Simulation summary

* molybdenum phosphide [P$\bar{6}$m2, no. 187], interstitial N (N$_{\mathrm{i}}$) diffusion: RPBE on rescaled r2SCAN geometries (remark: not checked against measurements) E$_{m}$ in the (001) plane (w/o ZPE) 2.03 eV, E$_{m}$ in the (001) plane (incl. r2SCAN ZPE) 1.99 eV
* ruthenium [P6$_{3}$/mmc, no. 194], interstitial Ar (Ar$_{\mathrm{i}}$) diffusion: DFT (r2SCAN) (remark: not checked against measurements; the small cell strains the interstitial, raising its energy; the small cell strains the saddle, raising its energy) E$_{m}$ in the (001) plane (w/o ZPE) 0.91 eV, energy barrier to diffusion parallel to the (001) plane including zero-point vibrational energy 0.89 eV
* ditungsten carbide [P$\bar{3}$1m, no. 162], interstitial F (F$_{\mathrm{i}}$) diffusion: DFT (r2SCAN) (remark: not checked against measurements; reaching this path from the most stable site may cost more) E$_{m}$ in the (001) plane (w/o ZPE) 1.33 eV, energy barrier to diffusion parallel to the (001) plane including zero-point vibrational energy 1.33 eV
* Ta$_{4}$N$_{3}$ [I4/mmm, no. 139], interstitial C (C$_{\mathrm{i}}$) diffusion, on the way C takes a site of N and pushes that atom out: PBEsol on rescaled r2SCAN geometries (remark: not checked against measurements; a lower path may have been missed) E$_{m}$ in the (001) plane (w/o ZPE) 4.41 eV, E$_{m}$ in the (001) plane (incl. r2SCAN ZPE) 4.38 eV
* tungsten carbide [P$\bar{6}$m2, no. 187], interstitial S (S$_{\mathrm{i}}$) diffusion, at rest S takes a site of C and pushes that atom out: RPBE on rescaled r2SCAN geometries (remark: not checked against measurements; the small cell strains the saddle, raising its energy; a lower path may have been missed) E$_{m}$ in the (001) plane (w/o ZPE) 4.02 eV, E$_{m}$ in the (001) plane (incl. r2SCAN ZPE) 4.00 eV
* TiAlN$_{2}$ [I4$_{1}$/amd, no. 141], interstitial Ar (Ar$_{\mathrm{i}}$) diffusion, at rest Ar takes a site of N and pushes that atom out: DFT (r2SCAN) (remark: not checked against measurements; the small cell strains the interstitial, raising its energy; the small cell strains the saddle, raising its energy; by separate channels that join only at a higher energy) E$_{m}$ in the (001) plane (w/o ZPE) 2.36 eV, energy barrier to diffusion parallel to the (001) plane including zero-point vibrational energy 2.35 eV
* niobium trialuminide [I4/mmm, no. 139], interstitial S (S$_{\mathrm{i}}$) diffusion: PBEsol on rescaled r2SCAN geometries (remark: not checked against measurements; reaching this path from the most stable site may cost more) E$_{m}$ in the (001) plane (w/o ZPE) 1.10 eV, E$_{m}$ in the (001) plane (incl. r2SCAN ZPE) 1.08 eV
* cobalt [P6$_{3}$/mmc, no. 194], interstitial P (P$_{\mathrm{i}}$) diffusion, ferromagnetic: r2SCAN on rescaled RPBE geometries (remark: not checked against measurements; this functional tends to overestimate metals' moments) E$_{m}$ in the (001) plane (w/o ZPE) 0.24 eV, ΔE$_{m}$ for in-plane diffusion in (001), incl. RPBE ZPE 0.22 eV